When KYCu$_{2}$O$_{4}$ [P4/mmm] is calculated with r²SCAN+U, the K 3p orbital occupancy per atom is 5.9, the normalized first moment of the occupied K 3p projected density of states about the VBM is -12.61 eV, the Y 4d orbital occupancy per atom is 1.2, the normalized first moment of the occupied Y 4d projected density of states about the VBM is -3.22 eV, the Cu 3d orbital occupancy per atom is 9.2 and the normalized first moment of the occupied Cu 3d projected density of states about the VBM is -4.03 eV.
We ran r²SCAN+U on Ba$_{7}$MnFe$_{6}$F$_{34}$ [C2/m] and found that its F 2p orbital occupancy per atom is 5.8 and its normalized first moment of the occupied F 2p projected density of states about the VBM is -4.12 eV.
When ThHfN2Te [P21/m] is calculated with r²SCAN, the Th 6d orbital occupancy per atom is 1.9, the normalized first moment of the occupied Th 6d projected density of states about the VBM is -3.32 eV, the Th 5f orbital occupancy per atom is 0.6, the normalized first moment of the occupied Th 5f projected density of states about the VBM is -2.19 eV, the Hf 5d orbital occupancy per atom is 2.1 and the normalized first moment of the occupied Hf 5d projected density of states about the VBM is -3.45 eV.
We ran r²SCAN on La2HfVN5 [Cmc21] and found that its La 5d orbital occupancy per atom is 1.4, its normalized first moment of the occupied La 5d projected density of states about the VBM is -2.26 eV, its La 4f orbital occupancy per atom is 0.2, its normalized first moment of the occupied La 4f projected density of states about the VBM is -1.38 eV, its Hf 5d orbital occupancy per atom is 2.1 and its normalized first moment of the occupied Hf 5d projected density of states about the VBM is -2.45 eV.
We ran r²SCAN on Pt$_{9}$Cu$_{2}$Zn [P4/mmm] and found that its Pt 5d orbital occupancy per atom is 9.0, its band center ε_5d − E$_{F}$ of occupied Pt states is -3.44 eV, its Cu 3d orbital occupancy per atom is 9.7, its band center ε_3d − E$_{F}$ of occupied Cu states is -2.37 eV, its Zn 3d orbital occupancy per atom is 10 and its band center ε_3d − E$_{F}$ of occupied Zn states is -7.29 eV.
When AgCuRuF$_{6}$ [P4$_{2}$nm] is calculated with r²SCAN, the Ag 4d orbital occupancy per atom is 9.9, the normalized first moment of the occupied Ag 4d projected density of states about the VBM is -1.82 eV, the Cu 3d orbital occupancy per atom is 9.5, the normalized first moment of the occupied Cu 3d projected density of states about the VBM is -1.33 eV, the Ru 4d orbital occupancy per atom is 5.8 and the normalized first moment of the occupied Ru 4d projected density of states about the VBM is -3.45 eV.
We ran r²SCAN on Ca$_{2}$AgIn$_{8}$ [P4/mmm] and found that its Ag 4d orbital occupancy per atom is 9.7, its band center ε_4d − E$_{F}$ of occupied Ag states is -5.70 eV, its In 5s orbital occupancy per atom is 1.3, its band center ε_5s − E$_{F}$ of occupied In states is -5.24 eV, its In 5p orbital occupancy per atom is 2.1 and its band center ε_5p − E$_{F}$ of occupied In states is -2.91 eV.
We ran r²SCAN+rVV10 on K$_{3}$La$_{3}$HfS$_{8}$ [R-3m] and found that its S 3p orbital occupancy per atom is 4.9 and its normalized first moment of the occupied S 3p projected density of states about the VBM is -1.25 eV.
When La$_{2}$Ni$_{5}$Pt$_{5}$ [Pmmm] is calculated with r²SCAN, the Pt 5d orbital occupancy per atom is 9.0 and the band center ε_5d − E$_{F}$ of occupied Pt states is -3.65 eV.
We ran r²SCAN on ErPtGa [Pnma] and found that its Ga 4p orbital occupancy per atom is 2.3 and its band center ε_4p − E$_{F}$ of occupied Ga states is -3.06 eV.
We ran r²SCAN on ScNi$_{12}$ [I4/mmm] and found that its Sc 3d orbital occupancy per atom is 1.8, its band center ε_3d − E$_{F}$ of occupied Sc states is -2.71 eV, its Ni 3d orbital occupancy per atom is 8.8 and its band center ε_3d − E$_{F}$ of occupied Ni states is -2.30 eV.
We ran r²SCAN on CsKHgF$_{6}$ [P3m1] and found that its Cs 5p orbital occupancy per atom is 5.9, its normalized first moment of the occupied Cs 5p projected density of states about the VBM is -4.24 eV, its K 3p orbital occupancy per atom is 6.0, its normalized first moment of the occupied K 3p projected density of states about the VBM is -10.28 eV, its Hg 5d orbital occupancy per atom is 9.3 and its normalized first moment of the occupied Hg 5d projected density of states about the VBM is -5.52 eV.
When CuSiF$_{6}$·4H$_{2}$O [P2$_{1}$/c] is calculated with r²SCAN+U+rVV10, the O 2p orbital occupancy per atom is 5.0, the normalized first moment of the occupied O 2p projected density of states about the VBM is -3.97 eV, the F 2p orbital occupancy per atom is 5.7 and the normalized first moment of the occupied F 2p projected density of states about the VBM is -2.91 eV.
When La$_{2}$YScS$_{4}$ [P2/m] is calculated with r²SCAN, the La 5d orbital occupancy per atom is 2.2, the La 4f orbital occupancy per atom is 0.2, the band center ε_4f − E$_{F}$ of occupied La states is -2.44 eV, the Y 4d orbital occupancy per atom is 2.1, the Sc 3d orbital occupancy per atom is 1.8 and the band center ε_3d − E$_{F}$ of occupied Sc states is -3.38 eV.
When YIr$_{4}$Sn$_{6}$ [I-42m] is calculated with r²SCAN, the Sn 5p orbital occupancy per atom is 2.6 and the band center ε_5p − E$_{F}$ of occupied Sn states is -4.13 eV.
When Cs$_{2}$SrUSe$_{4}$ [P2/m] is calculated with r²SCAN+rVV10, the Cs 5p orbital occupancy per atom is 6.0, the normalized first moment of the occupied Cs 5p projected density of states about the VBM is -9.09 eV, the U 6d orbital occupancy per atom is 2.3, the U 5f orbital occupancy per atom is 2.9, the normalized first moment of the occupied U 5f projected density of states about the VBM is -0.84 eV and the Se 4p orbital occupancy per atom is 4.9.